Calculated properties

PBEsol ΔSCF on r2SCAN+rVV10 geometries gives a surface Hf atom (bonded to 4 O and 2 F, and to N of the adsorbate; 1.0 Å below the adsorbate-free surface's top heavy atom) beside intact adsorbed NH3 on fluorinated monoclinic HfO2(001) with 7.6 × 10¹⁴ bridging F atoms/cm² (surface coverage 0.95 nm⁻²) (remark: its lab check passed, but had no case like this; one of several forms of this termination; the surface is metastable, as it has a lower form; its calibration, in a metal, may not carry over; less sure for a transition metal in a compound) a binding energy E_b of the hafnium 4f7/2 level with respect to the vacuum level of the surface without adsorbates (calibrated to one measured line) of 22.21 eV.

rev-vdW-DF2 gives the reaction Si3H8* → SiH3SiH2* + SiH3* on Si-terminated Mo3Si(110) precovered with 3.0 CO per nm² (1.35 nm² cell) (remark: this method missed its lab check on clean surfaces' barriers) an apparent activation energy relative to the gas-phase reactant of -1.71 eV and a transition-state energy relative to that on the clean surface, both referenced to the gas phase of -0.01 eV.

HSE06 on r2SCAN geometries gives an O atom (bonded to 4 In; 3.50 Å from the defect) at interstitial H (charge +1; as a hydroxyl; nearest metals In at 2.4 Å, In at 2.7 Å, In at 2.7 Å, In at 2.8 Å and In at 2.8 Å) in amorphous-phase In2O3 (remark: such values missed their lab check; a learned potential made the glass) a ¹⁷O C_Q of -1.01 MHz.

HSE06 at r2SCAN's lattice gives a hydrogen–vacancy defect pair (H(i)–v(N)) in BN (boron nitride) (F-43m) (charge +1, nearly C3v symmetry, local vibrational mode: the only one, mainly a stretch of B-H) a harmonic wavenumber of 2192 cm^-1.

binary-encounter-Bethe (BEB) theory on G0W0 levels//ωB97X-D3(BJ) predicts that gaseous Ru(CO)3(OH2) (name: aquatricarbonylruthenium) (remark: not checked against measurements) has an electron-impact ionisation rate coefficient for Maxwellian electrons at kT = 2 eV of 1.1e-15 m³/s, an electron-impact ionisation rate coefficient for Maxwellian electrons at kT = 3 eV of 6.1e-15 m³/s, an electron-impact ionisation rate coefficient for Maxwellian electrons at kT = 5 eV of 3e-14 m³/s and an electron-impact ionisation rate coefficient for Maxwellian electrons at kT = 10 eV of 1.3e-13 m³/s.

DFT-r2SCAN predicts that ZrN (zirconium(III) nitride) (Fm-3m) (under uniaxial strain perpendicular to (100), in-plane lattice parameters fixed) (remark: past the first instability in r2SCAN) has a length of the most stretched Zr–N bond at 12% tensile strain of 2.568 Å, a length of the most stretched Zr–N bond at 15% tensile strain of 2.637 Å and a length of the most stretched Zr–N bond at 18% tensile strain of 2.706 Å.

r2SCAN+rVV10 gives the reaction Et* + H* → C2H6 (ligand's removal by adsorbed hydrogen; following C2H6 → Et* + H*) on Pt(111) clean surface (1.07 nm² slab cell) (remark: its electronic state is in doubt) a R(H-C) in the transition-state geometry, new bond of 1.47 Å, a TS bond length r(H–Pt), shortest of 3 bonds broken in the reaction of 2.17 Å, a length of the longest of 3 scissile H–Pt bonds in the TS geometry of 4.18 Å, a R(C-Pt) in the transition-state geometry, bond broken of 2.26 Å and a lower bound on the imaginary vibrational wavenumber of the transition state of 918 cm^-1.

DD-PBE0 on HSE06 geometries gives Ca on Al's site next to a vacancy of N in wurtzite AlN (P63mc) (charge +1, spin 1/2, about Cs symmetry, nucleus: N with 4 Al at 1.85 to 1.91 Å, 1.85 Å from the atom with the most spin, mean of 2 alike) an isotropic ¹⁴N hfcc of 7.96 MHz, a dipolar hyperfine coupling T of ¹⁴N (A∥ = A_iso + 2T) of 1.90 MHz, a quadrupolar coupling constant C_Q for nitrogen-14 of 0.44 MHz and an atomic spin population (Voronoi partitioning) of 0.037 electrons.